trigonal BaSi2, -2.4% uniaxial strain along [11-20]
functional: r2SCAN meta-GGA
λ: 0.342
electronic MFP λ_e (T = 300 K): 9.277 nm

monoclinic Cs2OsO2Br4 [No. 12]
functional: r2SCANh
computed bandgap energy: 2.90 eV

orthorhombic PtSn4 [No. 68]
functional: r2SCAN meta-GGA
E_form: -0.22 eV atom⁻¹

rhombohedral MgBi2ZrO6 [No. 148]
functional: DFT (PBEsol)
ε(0): 48.0